Simulation summary

At the r²SCAN+rVV10 level, the ligand transfer F* + AlCl3 → Cl* + AlFCl2, which hands Cl to a top Zr atom (originally bonded to 5 F and 3 O) on fluorine-terminated m-ZrO₂(1̄11) with a F surface density of 18.0 nm⁻² (1.33 nm² surface cell) (remark: the starting site has a lower form; the surface is metastable, as it has a lower form) shows a Cl-Zr distance at the transition state (a bond that the reaction forms) of 2.41 Å, a Al-F distance at the transition state (a bond that the reaction forms) of 1.84 Å, a Al-Cl distance at the transition state (a bond that the reaction breaks) of 2.96 Å, a F-Zr distance at the transition state (a bond that the reaction breaks) of 2.55 Å and a lower bound on the transition state's imaginary frequency of 55 cm-1.